Simulation summary

Sb segregated at the Σ5 (310)[001] symmetric tilt grain boundary in bcc Mo, solute swapped for a Mo atom 1.2 Å from the plane of the boundary, one per 0.78 nm² of boundary area by r2SCAN (remark: this method missed its lab check) → segregation energy from substitutional solution in bulk molybdenum (negative when the solute is bound) -0.65 eV